Calculated properties

1. ScAuGe (space group F-43m), uniaxially strained by -0.8% along [111]: HSE calculated Eg^dir 1.242 eV
2. FePtNi2 (space group P4/mmm): EAM (force field) bulk modulus K 192 GPa
3. ScZnAlO4 (space group R3m), -2.4% uniaxial strain along [0001]: r²SCAN energy relative to the unstrained structure 4.635 meV atom⁻¹, uniaxial stress (tension positive) -5.582 GPa
4. Fr3TeS (space group P-6): rMGGAC calculated E_gap 2.51 eV